Simulation summary

[r2SCAN+rVV10] clean Ge(001)-2x1, reaction PH3(g) → PH2* + H* (dissociative adsorption) at neighbouring atoms of two dimers in one row (bare Ge and bare Ge), 2.56 nm² surface cell (remark: not checked against measurements): adsorption energy prior to reaction, negative for binding = -1.04 eV, energy of reaction, from isolated reactants to product = -1.35 eV
[ωB97X-D3(BJ)] gaseous SiMe3(O2CH)⁻, doublet, anion of: (formato)trimethylsilane (remark: the ion is at best metastable): Hirshfeld atomic charge of Si = 0.37 e, least positive q_Hirshfeld on one Me ligand = -0.24 e, Hirshfeld charge per methyl ligand (most positive value) = -0.19 e, Hirshfeld charge on the formato ligand = -0.74 e, Hirshfeld spin density on Si = 0.03, unpaired spin population on each methyl ligand from Hirshfeld analysis = 0
[RPBE on rescaled PBEsol geometries] Mo [#229], (312) facet, off-cut from (211), not reconstructed (remark: not checked against measurements): specific surface energy = 2.8 J/m²; vs measured: Mo (bcc, Im-3m): mean surface energy 2.2 J/m²
[r2SCAN+rVV10] a shorted capacitor of wurtzite GaN (0001) between Mo(110) electrodes, 8 cation planes thick, bcc Mo strained to fit the film, abrupt single-domain model (remark: this method missed its lab check; a band edge is near the Fermi level in r2SCAN+rVV10, so carriers may spill into the film; includes any change in the interface's bonding): electron barrier with polarization pointing away from the electrode minus that with it pointing toward the electrode = -1.15 eV, change in electron barrier height on polarisation reversal (away from the electrode minus towards it, rescaled to a thick film) = -1.10 eV, effective charge-screening length l_eff = -0.036 angstrom
[r2SCAN+rVV10] m-HfO2 (space group P21/c) with substitutional Y at 3.12% and Gd at 3.12% of cation sites plus charge-compensating vacancies at 1.56% of O sites, zero stress, one Hf30YGdO63 special quasirandom structure (SQS): mass per unit volume = 9.901 g/cc, effective IR-active phonon frequency = 341 cm-1
[r2SCAN+rVV10//rev-vdW-DF2] reaction Cu(dmap)* + H* → Cu* + Hdmap* on Cu(111), Hdmap: 1-dimethylamino-2-propanol, dmap: 1-dimethylamino-2-propoxide (remark: the same calculation in rev-vdW-DF2 missed its lab check; the saddle is only one stage's, and another may be higher; DFT didn't follow the whole path): reaction barrier referenced to the separately adsorbed reactants = 1.13 eV
[HSE06] Ga1 In1 O4 Zn1 [#160], Ag_Ga center: shortest Ag–O bond length, q = 0 = 1.95 angstrom, Ag displacement from the ideal lattice site, charge state 0 = 0.02 angstrom, shortest Ag–O bond length, q = -1 = 2.08 angstrom, Ag displacement from the ideal lattice site, charge state -1 = 0.04 angstrom
[binary-encounter-Bethe (BEB) theory on Hartree-Fock orbitals with an ωB97M-V threshold] gaseous Hf(CH2Ph)Cl3, name: (benzyl)trichlorohafnium (remark: not checked against measurements; Hartree-Fock's electronic state may differ from DFT's): total electron impact ionisation cross-section at 70 eV = 26.9 Å², total electron impact ionisation cross-section at 100 eV = 26.2 Å², total electron impact ionisation cross-section at 200 eV = 20.6 Å², total electron impact ionisation cross-section at 500 eV = 12.0 Å², total electron impact ionisation cross-section at 1000 eV = 7.27 Å²
[ωB97M-V//ωB97X-D3(BJ)] gas-phase fragmentation reaction [ScCl3(OH2)]⁺ → [H2O]⁺ + ScCl3 (remark: not checked against measurements): dissociation energy at 0 K = 3.51 eV
[ωB97M-V//ωB97X-D3(BJ)] dissociative ionization of gaseous ReO2Cl2 into ReO2Cl + Cl⁺ + 2 e⁻ by electron impact (remark: not checked against measurements): thermochemical onset at 0 K = 16.13 eV
[r2SCAN+rVV10] GaN in the flat-layer P6_3/mmc-type hexagonal structure (planarity imposed), with Zn on 12.5% and Si on 12.5% of cation sites, zero stress, one Ga36Zn6Si6N48 special quasirandom structure (SQS): cell volume divided by the number of cation sites = 21.66 Å³, lattice constant ratio (c/a) = 1.410
[ωB97M-V//ωB97X-D3(BJ)] gas-phase reaction CoCp(CO) + Si(NH2)(OSiH3)3 → CoH(NHSi(OSiH3)3)Cp(CO), second reactant: a molecular model of an amino group on oxide; surface modeled: silicon oxynitride (remark: not checked against measurements): enthalpy of activation at 298 K (singlet pathway, from separated reactants) = 76.3 kJ mol⁻¹